Simulation summary

[harmonic transition-state theory on r2SCAN+rVV10//rev-vdW-DF2] the reaction Ir(cyclo[CH2CH2CHCHCH2CHCHCH])(Cp)* → Ir(Cp)* + cyclo[CH2CH2CHCHCH2CHCHCH]* on Ir(100) (remark: the same calculation in rev-vdW-DF2 missed its lab check on barriers; a much lower path may exist; an earlier saddle may be higher): log₁₀(k_−1/s⁻¹), reverse step, per site with θ = 1 for each reacting adsorbate, T = 300 °C = -8.4
[HSE06 ΔSCF on r2SCAN+rVV10 geometries] fluorinated (-111) surface of monoclinic HfO2 with 18.3 F atoms per nm², B atom (bonded to 3 F, and to F of the surface) of intact adsorbed BF3, coverage 0.76 × 10¹⁴ cm⁻² (remark: its lab check passed, but had no case like this; the surface is metastable, as it has a lower form; a bond of the surface opens): E_B(B 1s) (adsorbate-free surface E_vac = 0, calibrated to one experimental line) = 201.54 eV
[PBEsol on HSE06 geometries] monoclinic ZrO2, Cl–N complex (Cl_{O}–N_{O}), charge +1, spin 1/2, on the O site with 3 Zr at a mean 2.09 Å and the O site with 3 Zr at a mean 2.09 Å, about C1 symmetry, nucleus: Zr with 5 O at 2.04 to 2.24 Å, 1 N at 2.16 Å and 1 Cl at 2.63 Å, 2.16 Å from the atom with the most spin (remark: this charge is never the stable one; the isotropic part lacks core polarization): ⁹¹Zr dipolar hyperfine term T (A∥ = a_iso + 2T) = -0.66 MHz
[PBE0-D3(BJ)/SMD//B3LYP-D4] H3O⁺-mediated Ga–N bond hydrolysis in GaCl2(H2O)–NHGa(OH)2(H2O) (GaN cluster model) in aqueous solution, reactants plus 3 explicit H2O, etchant conc. 1 M, hydrolysis route (remark: this method missed its lab check; includes the metal's uptake of water; the metal may hold too few waters; forms with a further bridge, which can be much lower, were left out): Gibbs free energy of association of the separated reactants into the reactant complex at 25 °C = -8.9 kJ/mol, Gibbs energy of the activated complex for gallium–nitrogen bond rupture minus that of the isolated reactants at 25 °C = 68.1 kJ/mol, relative free energy of the product complex (PC) at 25 °C, with the sum of the isolated reactants set to zero = -28.7 kJ/mol
[r2SCAN (VASP)] BAs [F-43m, No. 216], interstitial helium at a coherent (111) twin boundary, rotation twin, q = 0 (remark: not checked against measurements): minimum segregation energy over the fault sites (E_seg < 0 when bound) = -0.426 eV
[PBEsol at r2SCAN's lattice] rutile SnO2, In–N complex (In_{Sn}–N_{O}), charge +4, C1 symmetry, local vibrational mode: the highest of 4, mainly a stretch of O-N (remark: its lab check passed, but had no case like this): harmonic frequency ω = 1250 1/cm
[r2SCAN ΔSCF] HfZrO4 [Pc, No. 7], N–W complex (N_{O}–W_{Hf}), polar orthorhombic phase, Hf and Zr in alternate (001) planes, charge +3, on the O site with 2 Hf at 2.04 to 2.13 Å and 1 Zr at 2.17 Å, atom: N with 1 O at 1.47 Å, 1 W at 1.86 Å and 1 Zr at 2.31 Å, part of the defect (remark: such values missed their lab check): N 1s BE shift referenced to the nitrogen-on-oxygen defect with charge -1 = 4.08 eV, N 1s initial-state CLS vs. N_O (q = -1) = 4.09 eV, final-state component of the N 1s CLS (vs. N_O with q = -1) = -0.01 eV
[hybrid DFT (HSE06)] AlN, Ca–Ga complex (Ca_{Al}–Ga_{Al}), charge +1, spin 1, about C1 symmetry, nucleus: Al with 4 N at 1.85 to 1.91 Å, 3.93 Å from the atom with the most spin (remark: the isotropic part lacks core polarization): a_iso(²⁷Al) = -14.0 MHz, ²⁷Al dipolar hyperfine coupling b (A_∥ = a_iso + 2b) = 0.41 MHz
[a mean-field microkinetic model on r2SCAN+rVV10//rev-vdW-DF2 (worse than guessing on published processes)] thermal Ni2Al3 ALD on Al-terminated Ni2Al3(10-11) with the amidinate precursor Ni(Me-amd)2 followed in turn by the co-reactants AlCl3 and H2, doses: 10 Pa for 2 s then 100 Pa for 10 s then 100 Pa for 10 s, with 5 s purges, Me-amd: N,N'-dimethylacetamidinate (remark: this model missed its lab check; growth from the precursor alone may be false; the precursor already loosens a ligand as it lands; the model has no sink for the precursor's carbon, so any that stays limits growth; saturation is unsure, as dense layers rebuild the surface; no growth of Ni2Al3, with solid AlN favoured; that may be false, as this functional puts deposition too far uphill; not yet steady): net GPC (Al, 100 °C) = 0.00 atoms/nm², net GPC (Ni, 100 °C) = 0.061 atoms/nm², net GPC (Al, 400 °C) = 0.011 atoms/nm², net GPC (Ni, 400 °C) = 0.0075 atoms/nm²
[HSE06 on r2SCAN geometries] GaAlAs2 (P-4m2) with C on 3.12% of the As sites (6.8×10²⁰ cm⁻³), ordered alloy, periodic array of neutral dopants, at the undoped r2SCAN lattice, no spin-orbit coupling (remark: this method missed its lab check): theoretical energy gap change of the dopant-free host with an equal number of holes in a homogeneous neutralizing background = -0.014 eV, optical bandgap increase of the undoped host with as many holes in a homogeneous neutralizing background = 0.247 eV, optical mass of the pristine host at the same hole density with compensating jellium = 0.468 m_e, unscreened plasma energy of the undoped host at the same hole concentration with a jellium background = 1.42 eV
[TASK on r2SCAN geometries] P-4m2 phase of InAlP2 with carbon substituted for 6.25% of its aluminum atoms (6.8×10²⁰ dopants per cm³), ordered (non-random) alloy, ordered array of neutral dopants, undoped-host r2SCAN cell, site point group Cs, SOC off (remark: not checked against measurements; another form is close in energy, and other methods may prefer it): dopant scattering strength for electrons 0.14 eV from the band edge at scattering vector 1.11 Å⁻¹, as rms matrix element times cell volume = 73 eV Å³
[DFT (r2SCAN)] amorphous gallium-zinc oxide (1:2 Ga:Zn), H atom (of a hydroxyl; nearest O at 0.996 and 1.68 Å; its O has Zn at 2.00 Å (which has 4 O), Zn at 2.06 Å (4 O), Ga at 2.12 Å (3 O)) at interstitial H (charge -1; as a hydroxyl; nearest metals Zn at 2.5 Å, Ga at 2.5 Å, Zn at 2.6 Å, Ga at 2.7 Å and Zn at 2.8 Å) (remark: such values missed their lab check, which had only other elements; a learned potential made the glass; it may ionize in a larger cell; metals trap two of the electrons, and in HSE06 such forms are almost never as stable as charge +1): ²H C_Q = 0.204 MHz, η_Q = 0.04
[optB86b-vdW on r2SCAN geometries] RhSi [Pnma, No. 62], solute Cr atoms, chemical potentials bounded by the elemental phases or spontaneous vacancy formation, competing compounds not considered (remark: the same calculation in r2SCAN missed its lab check; this route is in doubt): activation energy for Rh-vacancy-mediated diffusion at equilibrium under Rh-rich conditions, referenced to the most stable site = 5.59 eV, activation energy for Rh-vacancy-mediated diffusion at equilibrium under Si-rich conditions, referenced to the most stable site = 3.80 eV
[DFT (r2SCAN)] β-Ga2O3 [C2/m, No. 12], Te substituting for O, charge state +2, at the O site coordinated by 3 Ga at 1.84–1.94 Å (remark: such values missed their lab check): initial-state O 1s BE shift vs. pristine bulk (one atom at 3.1 Å from the defect center, highest-valued of 3 distinct environments there) = 0.71 eV, initial-state O 1s core-level binding-energy shift relative to the perfect crystal (single atom 3.2 Å from the defect center, lower value of the 2 inequivalent sites at that distance) = 0.63 eV, O 1s BE(defective) − BE(pristine), initial state only, single atom, higher-valued of 2 kinds of site at 3.2 Å from the defect centre = 0.81 eV, initial-state O 1s core-level binding energy shift relative to the pristine crystal for an atom 4.3 Å from the defect center = 0.98 eV, initial-state O 1s core-level binding energy shift relative to the pristine crystal for an atom 4.7 Å from the defect center = 0.89 eV
[HSE06-D3(BJ)//r2SCAN+rVV10] hydroxylated α-Al2O3(0001) (15.3 bridging OH nm⁻²), reaction O-H* + Ta(NtBu)(NMe2)3 → O-Ta(NtBu)(NMe2)2* + HNMe2 (first ligand exchange), computational cell spanning 1.37 nm^2 (remark: r2SCAN+rVV10 missed its lab check on barriers; a lower path may exist): ΔE‡ relative to the adsorbed reactants = 0.80 eV, TS energy relative to isolated reactants = -0.43 eV, reverse energy barrier from the product state before desorption = 0.02 eV
[RPBE on r2SCAN+rVV10 geometries] h-BN monolayer, free-standing, with a 21.8° tilt grain boundary of 5- and 7-membered rings with like-atom N-N bonds, and one Sc atom (remark: the same calculation in r2SCAN+rVV10 missed its lab check): binding energy at the most stable site, relative to the free atom (positive = bound) = 3.34 eV, relative energy of the deepest site (zero: adatom on pristine sheet) = -3.40 eV